Simulation summary

V5Ge3B (P63/mcm), (11-20) surface by DFT (r2SCAN) → surface energy γ 2.08 J/m²
(041)-oriented Tb2Ni2Al surface (Cmmm), no spin by DFT (r2SCAN) → surface energy γ 1.32 J/m²
(110)-oriented Zr3PbC surface (Pm-3m) by DFT (r2SCAN) → surface energy γ 1.57 J/m²
(100)-oriented Ra19In9N9 surface (C2/m) by r2SCAN+rVV10 → surface energy γ 0.49 J/m²